Calculated properties

- reaction Mo(N(CH3)2)4* → Mo(N(CH3)2)3* + N(CH3)2* on Mo(110) precovered with 24.0 B per nm², 1.75 nm² cell: rev-vdW-DF2 (remark: the saddle has no imaginary mode on a rigid slab; the surface itself rearranges; the search may have missed a lower arrangement of the layer) d_TS(Mo-N), breaking bond 2.82 Å, net Bader charge of the adsorbate at the transition state -0.19 e, ZPVE correction to the forward barrier height -0.05 eV
- reaction Mo(N(CH3)2)3(NH)* + H* → Mo(N(CH3)2)2(NH)* + HN(CH3)2* on Mo/N-terminated β-Mo2N(001): rev-vdW-DF2 (remark: the saddle is only one stage's, and another may be higher; DFT didn't follow the whole path) d_TS(Mo-N), breaking bond 2.16 Å, nitrogen-hydrogen distance in the activated complex (bond being formed) 1.30 Å, magnitude of the imaginary frequency at the transition state in the rigid-slab approximation 1245 cm⁻¹, net Bader charge of the adsorbate at the transition state -0.83 e, ZPVE correction to the forward barrier height 0.07 eV